PBEsol predicts that P-for-Ni substitution at the fluorite NiSi2 Σ3 (111)[1-10] STGB (1 solute atom per 0.88 nm²) (remark: not checked against measurements; the solute relaxes over 1 Å off that site) has an E_seg,min (from a substitutional site in bulk NiSi2, negative if bound) of -1.78 eV.

DLPNO-CCSD(T)/CBS//B3LYP-D4 plus ωB97M-V/SMD solvation with no outer waters and a literature proton hydration energy gives the aqueous deprotonation reaction [Bi(C2O4)(H2O)6]⁺ → [Bi(C2O4)(OH)(H2O)3] + H⁺ + 2 H2O (ligand, in any protonation state: oxalate) (remark: the same calculation in ωB97M-V/SMD missed its lab check; the method's mean absolute error on like measurements is 4.4 log units) a pKa (25 °C) of -1.6.

rev-vdW-DF2 predicts that Zn_5 cluster on the bare buckled-dimer Ge(100) surface in its p(2×2) cell (no reaction with the surface) (remark: the same calculation in r2SCAN+rVV10 missed its lab check) has an energy of the heaped or upright form relative to the flat-lying form of 1.03 eV.

collision-limit rate theory on PW6B95-D3(BJ)//ωB97X-D3(BJ) predicts that the gas-phase protolysis Ti(NH2)3Br + NH3 → Ti(NH2)4 + HBr (remark: the same calculation in ωB97M-V missed its lab check on rates; no saddle was found, and the real rate may be far lower) has a log10 k∞ at 100 °C (upper limit, k∞ in cm³ molecule⁻¹ s⁻¹) of -24.1, a log10 k∞ at 200 °C (upper limit, k∞ in cm³ molecule⁻¹ s⁻¹) of -20.9, a log10 k∞ at 300 °C (upper limit, k∞ in cm³ molecule⁻¹ s⁻¹) of -18.7 and a log10 k∞ at 400 °C (upper limit, k∞ in cm³ molecule⁻¹ s⁻¹) of -17.2.

r2SCAN+rVV10 predicts that one Nb atom on free-standing monolayer 1T-TiS2 with one S vacancy in the upper face (at its deepest site) (remark: the spin state depends on the k-mesh; a lower state that displaces an atom of the sheet isn't counted; a site away from the opening is lower) has a m_Hirshfeld(Nb) of 0.22 μB and a total spin moment of the cell of 3 μB.

LAK on r2SCAN geometries gives the F-43m phase of GaAs with Hg-for-Ga substitution at 6.25% of the Ga positions (doping level 1.4×10²¹ cm⁻³) (without spin-orbit coupling, periodic arrangement of neutral dopant atoms, undoped bulk r2SCAN cell dimensions) (remark: not checked against measurements) a change in VBM energy due to doping, with the host atom cores as reference of 0.262 eV, a spectral weight retained by the valence band edge of 85 %, a projection of the VBM state onto Hg of 7.2 %, a change in CBM energy due to doping, with the host atom cores as reference of 0.077 eV, a conduction-band-edge spectral weight after doping of 97 % and a fraction of the conduction band edge state on mercury of 1.5 %.

ωB97M-V//ωB97X-D3(BJ) gives the gas-phase protolysis NbF5 + CH3C(O)OH → Nb(CH3C(O)O)F4 + HF (remark: this method missed its lab check on activation energies; the saddle lies below the separated products) an enthalpy of the singlet transition state relative to the separated reactants at 298 K of -13.0 kJ mol⁻¹.

ωB97X-D3(BJ) predicts that the gas-phase reaction Hf(CH3O)(MeCp)2(CH3) + cyclo[OSiH2OSiH2OSiH2] → Hf(OSiH2OSiH2OSiH2OCH3)(MeCp)2(CH3) (second reactant: a molecular model of a siloxane ring of three Si; surface modeled: silica) has a Hf–O distance in the product (broken bond) of 4.50 Å, a Mayer bond order of the broken Hf-O bond in the product of 0.00, a Hf–O internuclear separation for the product's new bond of 1.99 Å, a product Mayer bond order for the newly created Hf–O bond of 0.87, a Si–O internuclear separation for the product's new bond of 1.64 Å and a product Mayer bond order for the newly created Si–O bond of 1.15.

r2SCAN + harmonic transition-state theory predicts that C diffusing interstitially in Al2 Pt1 (space group Fm-3m) (at the energy minimum C displaces one Pt atom and sits on its lattice site) (remark: not checked against measurements; the lowest interstitial has a host atom off its site, which may take a high barrier to reach; in the undisturbed crystal it would dissolve less, bind to vacancies more strongly and perhaps move faster) has a log₁₀[D(100 °C)/(m² s⁻¹)] of -28.0, a log₁₀[D(400 °C)/(m² s⁻¹)] of -18.8, a log₁₀[D(800 °C)/(m² s⁻¹)] of -14.5, an effective activation energy of diffusivity, −kB d(ln D)/d(1/T), at 400 °C of 1.53 eV and a log₁₀[D₀/(m² s⁻¹)] at 400 °C of -7.3.

r2SCAN gives Co diffusion via vacancies in Ir1 Si1 (space group Pnma) (Si-substitutional, in a pair with V_Si, axes chosen so that c > a > b) a Bader charge on Co at the saddle point of 0.32 e, a magnetic moment of Co at the transition state of 1.88 μB, a relaxation volume at the saddle point of -1.6 Å³, a d_min(Co-Si) at the TS of 2.23 Å and a d_min(Co-Ir) at the TS of 2.52 Å.

B3LYP-D4/C-PCM gives the cleavage of the Si–O bond by aqueous OH⁻ in the Si(OH)3-OSi(OH)2F cluster model of SiO2 (explicit solvation by 3 further H2O, 1 mol dm⁻³ etchant, by an associative mechanism) (remark: this method missed its lab check) a free energy difference at 25 °C between the two points that fix the ωB97M-V barrier (upper minus lower) of 82.0 kJ mol⁻¹.

transition-state theory on HSE06-D3(BJ)//r2SCAN+rVV10 gives the reaction H2S(g) → SH* + H* (dissociative adsorption; SH goes to the Ga atom and H to the As atom) at two bonded surface atoms (bare Ga and bare As) on clean (110) surface of GaAs (in-plane supercell area 1.35 nm²) (remark: r2SCAN+rVV10 missed its lab check on barriers) a log10 of the reaction rate per free site in s⁻¹ from the gas at 1 Torr and 400 °C of 1.5, a log10 of the reaction rate per free site in s⁻¹ from the gas at 1 Torr and 550 °C of 1.7, a log10 of the reaction rate per free site in s⁻¹ from the gas at 1 Torr and 700 °C of 1.9, a lg(k/s⁻¹), adsorbed state → TS, at 400 °C of 5.6, a lg(k/s⁻¹), adsorbed state → TS, at 550 °C of 6.9 and a lg(k/s⁻¹), adsorbed state → TS, at 700 °C of 7.9.